First-principles data

## ordered Sn0.4Si0.1Ge0.5 in Imm2, No. 44
DFT-LDA results
remark: doubtful: it includes the strain energy of another functional's geometry
mixing enthalpy with respect to Imm2 Sn2Si3 and Imm2 Sn2Ge3: -0.859 meV/atom